Task: estimate the PBE0-D3(BJ)//ωB97X-D3(BJ) result for the gas-phase dissociation SiH3(NEtMe) → SiH2(NEtMe) + H (remark: not checked against measurements).
Answer: dissociation energy at 0 K 3.56 eV

Task: estimate the r2SCAN-D4//ωB97X-D3(BJ) result for the gas-phase dissociation BMeCl → BCl + CH3 (remark: not checked against measurements).
Answer: dissociation energy at 0 K 2.99 eV

Task: estimate the B2GP-PLYP-D3(BJ)//ωB97X-D3(BJ) result for the gas-phase dissociation TaCl4(OtBu) → TaCl3(OtBu) + Cl (remark: not checked against measurements).
Answer: dissociation energy at 0 K 4.04 eV

Task: estimate the CCSD(T)//ωB97X-D3(BJ) result for the dissociation of SnClBr2 into SnClBr and Br in the gas phase (remark: not checked against measurements).
Answer: dissociation energy at 0 K 1.31 eV

Task: estimate the B2GP-PLYP-D3(BJ)//ωB97X-D3(BJ) result for the dissociation of CH2BrI into CH2Br and I in the gas phase (remark: not checked against measurements).
Answer: dissociation energy at 0 K 2.10 eV

Task: estimate the B2GP-PLYP-D3(BJ)//ωB97X-D3(BJ) result for the gas-phase dissociation FeCpH(CO) → FeH(CO) + Cp (remark: not checked against measurements; spin-contaminated).
Answer: dissociation energy at 0 K 3.11 eV

Q: What does PBE0-D3(BJ)//ωB97X-D3(BJ) give for the dissociation of ZnCl(OH) into Zn(OH) and Cl in the gas phase (remark: not checked against measurements)?
A: The dissociation energy at 0 K is 4.42 eV.

Q: What does PBE0-D3(BJ)//ωB97X-D3(BJ) give for bond scission in a free Cr(CO)2 molecule to form Cr(CO) and CO (remark: not checked against measurements)?
A: The dissociation energy at 0 K is 0.73 eV.

Task: estimate the B2GP-PLYP-D3(BJ)//ωB97X-D3(BJ) result for the gas-phase dissociation ZrCl(NH2)3 → Zr(NH2)3 + Cl (remark: not checked against measurements).
Answer: dissociation energy at 0 K 5.27 eV

Task: estimate the ωB97M-V//ωB97X-D3(BJ) result for the gas-phase dissociation Ge(OH)(dmamp) → Ge(dmamp) + OH (dmamp: 1-dimethylamino-2-methyl-2-propoxo) (remark: not checked against measurements).
Answer: dissociation energy at 0 K 4.47 eV

Task: estimate the r2SCAN-D4//ωB97X-D3(BJ) result for bond scission in a free Fe(O2CH)2 molecule to form Fe(O2CH) and O2CH (remark: not checked against measurements; a ground state's spin is unsure).
Answer: dissociation energy at 0 K 4.62 eV

Task: estimate the r2SCAN-D4//ωB97X-D3(BJ) result for bond scission in a free PH(NH2) molecule to form PH and NH2 (remark: not checked against measurements; a structure keeps a stray imaginary mode).
Answer: dissociation energy at 0 K 3.18 eV

Q: What does ωB97M-V//ωB97X-D3(BJ) give for the dissociation of CF3CH2CH3 into CH3CHCF3 and H in the gas phase (parent molecule: 1,1,1-trifluoropropane) (remark: not checked against measurements)?
A: The dissociation energy at 0 K is 4.27 eV.

Q: What does CCSD(T)//ωB97X-D3(BJ) give for the gas-phase dissociation SeMe(NCO) → Se(NCO) + CH3 (remark: not checked against measurements)?
A: The dissociation energy at 0 K is 2.60 eV.

Q: What does ωB97M-V//ωB97X-D3(BJ) give for the gas-phase dissociation RhH(CO)2 → Rh(CO)2 + H (remark: not checked against measurements)?
A: The dissociation energy at 0 K is 2.93 eV.

Q: What does r2SCAN-D4//ωB97X-D3(BJ) give for the gas-phase dissociation SeMe2 → SeMe + CH3 (remark: not checked against measurements)?
A: The dissociation energy at 0 K is 2.44 eV.

Task: estimate the ωB97M-V//ωB97X-D3(BJ) result for the gas-phase dissociation AuCl(CNMe) → AuCl + CNMe (CNMe: methyl isocyanide) (remark: not checked against measurements).
Answer: dissociation energy at 0 K 2.68 eV

Q: What does r2SCAN-D4//ωB97X-D3(BJ) give for the dissociation of TaHF3 into TaF3 and H in the gas phase (remark: not checked against measurements)?
A: The dissociation energy at 0 K is 2.76 eV.

Task: estimate the r2SCAN-D4//ωB97X-D3(BJ) result for the gas-phase dissociation Ta(NtBu)F3 → Ta(NtBu)F2 + F (remark: not checked against measurements).
Answer: dissociation energy at 0 K 6.52 eV

Task: estimate the ωB97M-V//ωB97X-D3(BJ) result for the gas-phase dissociation EtCp → C5H4 (SMILES [C]1C=CC=C1) + C2H5 (parent molecule: ethylcyclopentadienyl radical) (remark: not checked against measurements).
Answer: dissociation energy at 0 K 4.45 eV

Q: What does ωB97M-V//ωB97X-D3(BJ) give for the gas-phase dissociation Ti(OEt) → Ti + OEt (remark: not checked against measurements; a ground state's spin is unsure; a structure keeps a stray imaginary mode)?
A: The dissociation energy at 0 K is 3.77 eV.

Task: estimate the ωB97M-V//ωB97X-D3(BJ) result for the gas-phase dissociation Co(CO)(NO)(CNMe) → Co(NO)(CNMe) + CO (CNMe: methyl isocyanide) (remark: not checked against measurements; spin-contaminated).
Answer: dissociation energy at 0 K 1.21 eV

Q: What does CCSD(T)//ωB97X-D3(BJ) give for the gas-phase dissociation SiH2(NCMe) → SiH2 + MeCN (NCMe: acetonitrile) (remark: not checked against measurements)?
A: The dissociation energy at 0 K is 0.82 eV.

Q: What does r2SCAN-D4//ωB97X-D3(BJ) give for the gas-phase dissociation ZrF2(NH2) → ZrF(NH2) + F (remark: not checked against measurements; a ground state's spin is unsure)?
A: The dissociation energy at 0 K is 7.00 eV.

Q: What does B2GP-PLYP-D3(BJ)//ωB97X-D3(BJ) give for the gas-phase dissociation Ge(NMe2)4 → Ge(NMe2)3 + NMe2 (remark: not checked against measurements)?
A: The dissociation energy at 0 K is 3.16 eV.

Task: estimate the PBE0-D3(BJ)//ωB97X-D3(BJ) result for the gas-phase dissociation RhCp(C2Me2) → Rh(C2Me2) + Cp (C2Me2: 2-butyne) (remark: not checked against measurements).
Answer: dissociation energy at 0 K 3.72 eV

Task: estimate the ωB97M-V//ωB97X-D3(BJ) result for the gas-phase dissociation SeMe(SiH3) → Se(SiH3) + CH3 (remark: not checked against measurements).
Answer: dissociation energy at 0 K 2.61 eV

Q: What does PBE0-D3(BJ)//ωB97X-D3(BJ) give for the gas-phase dissociation CH2=C=O → CO + CH2 (parent molecule: ketene) (remark: not checked against measurements)?
A: The dissociation energy at 0 K is 3.62 eV.

Task: estimate the r2SCAN-D4//ωB97X-D3(BJ) result for the splitting of LiH(g) into atomic lithium and atomic hydrogen (remark: not checked against measurements).
Answer: dissociation energy at 0 K 2.28 eV

Q: What does PBE0-D3(BJ)//ωB97X-D3(BJ) give for the gas-phase dissociation OsOF → OsO + F (remark: not checked against measurements; a ground state's spin is unsure; lacks the spin-orbit correction)?
A: The dissociation energy at 0 K is 5.52 eV.

Task: estimate the r2SCAN-D4//ωB97X-D3(BJ) result for the gas-phase dissociation SbHMe → SbH + CH3 (remark: not checked against measurements).
Answer: dissociation energy at 0 K 2.05 eV

Q: What does CCSD(T)//ωB97X-D3(BJ) give for bond scission in a free InH2(PH3) molecule to form InH2 and PH3 (remark: not checked against measurements)?
A: The dissociation energy at 0 K is 0.32 eV.